Simulation summary

DD-PBE0 on HSE06 geometries gives a zinc dopant on a silicon site in alpha-quartz silicon dioxide (P3_221) (charge -1, spin 1/2, about C2 symmetry, nucleus: Si with 4 O at 1.59 to 1.63 Å, 1.59 Å from the atom with the most spin, mean of 2 alike) a net spin within the atom's Voronoi cell of -0.001 electrons.

ωB97X-D3(BJ) gives the gas-phase reaction MoO2Br2 + B(OH)(OSiH3)2 → MoO2(OB(OSiH3)2)Br + HBr (second reactant: a molecular model of boron's hydroxyl; surface modeled: silica) a length of the new molybdenum–oxygen bond in the first reaction product of 1.89 angstrom, a Mo-O Mayer BO (bond formed, product 1) of 0.81, a Hirshfeld charge of Mo in the first product of 0.94 e, an interatomic distance R(H-Br) of the newly created bond in the second product of 1.42 angstrom and a Mayer bond index for the H-Br bond formed in the second product of 0.99.

ωB97M-V//ωB97X-D3(BJ) predicts that the gas-phase dissociation WF4Cl⁺ → WF4⁺ + Cl (remark: not checked against measurements) has an energy change on dissociation at 0 K of 3.23 eV.

r2SCAN meta-GGA gives an O atom (bonded to 1 Ga and 2 Zn at 1.82 to 1.99 Å) (the lower in coupling of 2 such) in non-crystalline Ga-Zn oxide of metal composition Ga:Zn = 2:1 (defect-free, melt-quenched sample 1) (remark: such values missed their lab check; a learned potential made the glass) a ¹⁷O C_Q of -4.08 MHz and a quadrupolar asymmetry of 0.86.

r2SCAN+rVV10 predicts that atomic F adsorbed on fluorinated hexagonal La2O3(0001), with 15.0 F per nm² (coverage 0.83 per nm²) (remark: one of several forms of this termination; the surface is metastable, as it has a lower form; a bond of the surface opens) has an E_def,surf of 2.45 eV, an interaction energy between the deformed adsorbate and the deformed surface of -5.55 eV, a nonlocal dispersion contribution to the adsorption energy of -0.04 eV, an adsorption-induced change in zero-point energy of 0.05 eV and a highest harmonic ν̃ of the adsorbate of 297 cm^-1.

RPBE on rev-vdW-DF2 geometries predicts that one Ir atom on suspended single-layer 1H-TaS2 with one O substituting for S on the upper side (remark: not checked against measurements) has an Eb for penetration through the sheet, from the most stable site of 3.30 eV.

RPBE//rev-vdW-DF2 predicts that SiCl2I2/NiSi2(111) (Si-terminated) (remark: the same calculation in rev-vdW-DF2 missed its lab check) has an energy of adsorption (negative = exothermic) of 0.30 eV and an E_f (vs. HCl(g), SiH4(g), HI(g), H2(g)) of -2.19 eV.

B3LYP-D4/C-PCM predicts that the first transition state in the aqueous cleavage of the Si-C bond of Si(CH2SiH3)2(OH)-CH2SiH3 (a cluster model of SiC or SiCO) by HF (3 further explicit waters, etchant at 1 mol/L, dissociative path; at this point: H transfer) has a r(Si–C_leaving) of 1.977 angstrom and an absolute value of the imaginary frequency of 855 cm^-1.